Simulation summary

HISS predicts that ordered AsSeBr₀.₇₅Cl₀.₂₅ [Cm] (keeping the Sb₄Se₄Br₃Cl lattice) has a calculated energy gap of 1.48 eV.
DD-PBE0 gives ordered SrI₀.₅Br₁.₅ [P4̄m2] a calculated energy gap of 5.83 eV.